{"formula": "ZrPdPt4", "sg": "C2/m", "xc": "r2SCAN meta-GGA", "mean net atomic charge of Zr from Bader analysis [e]": 1.92, "mean net atomic charge of Pd from Bader analysis [e]": -0.06, "mean net atomic charge of Pt from Bader analysis [e]": -0.46}
{"formula": "SrRuAgP", "sg": "P4/nmm", "xc": "r2SCAN meta-GGA", "Ru 4d orbital occupancy per atom": 7.6, "occupied Ru 4d band center relative to the Fermi level [eV]": -2.99, "Ag 4d orbital occupancy per atom": 9.9, "occupied Ag 4d band center relative to the Fermi level [eV]": -4.85, "P 3p orbital occupancy per atom": 3.8, "occupied P 3p band center relative to the Fermi level [eV]": -4.46}
{"formula": "LaNiRhSnP", "sg": "P4/nmm", "xc": "r2SCAN meta-GGA", "minimum rhodium–phosphorus bond distance d_min [Å]": 2.35, "minimum nickel–phosphorus bond distance d_min [Å]": 2.40, "minimum rhodium–tin bond distance d_min [Å]": 2.69, "minimum lanthanum–nickel bond distance d_min [Å]": 3.07}
{"formula": "Y2TeS2", "sg": "Immm", "xc": "r2SCAN with spin–orbit coupling", "spin-orbit-induced spin splitting in the valence band [meV]": 0.00, "linear spin-splitting coefficient for holes [eV Å]": 0.00, "spin splitting of the conduction band [meV]": 0.00, "spin-splitting strength α in the conduction band [eV Å]": 0.00}